Q: What does r2SCAN meta-GGA give for Co-site Ga (Ga_Co) in Al2CoO4 (space group Fd-3m) (1-in-8 replacement)?
A: The lattice constant a is 8.092 Å, the mean distance from the doped site to its 4 nearest neighbours is 1.866 Å and the change in volume per atom is 0.042 %.